Simulation summary

## ordered Sn0.75Ge0.25S0.25Se1.75 in #156, bromine atom occupying a selenium lattice site (site 6 of 7), site fraction 1/21
PET-OMat-S+D3(BJ) (machine-learned potential) results
substitution energy: -0.66 eV